We ran rev-vdW-DF2//r2SCAN+rVV10 on the etch step (*O)SnF3 + H2O(g) → *OH + SnF3(OH)(g) (H2O breaking the last Sn-O back bond; once the site has reacted with 2 HF; Sn in place of the reacting Si atom; the site also has a dative bond to *OH) on α-cristobalite SiO2(101) surface with 4.9 single silanols/nm² (1.63 nm² cell) (remark: not checked against measurements; a better way to the gas may need less; other bonds change too) and found that its desorption energy of the gaseous product is 1.55 eV.